m-HfO2, Ru_Hf, N↑ − N↓ equivalent to 1 μB at q = -1 and 0 μB at q = -2 by HSE06 + one-dimensional multiphonon theory (remark: depends on where the coupling is taken; such values missed their lab check badly, and real capture can be far faster) → σn(T = 300 K) for direct multiphonon capture of an electron at a defect of charge -1 7.3e-23 cm², σn(T = 150 K) for direct multiphonon capture of an electron at a defect of charge -1 1e-23 cm², σn(T = 450 K) for direct multiphonon capture of an electron at a defect of charge -1 2.4e-22 cm², direct multiphonon electron capture coefficient at 300 K for the defect in charge state -1 6.8e-16 cm³/s, Eσ for electron capture near 300 K, initial charge state q = -1 0.08 eV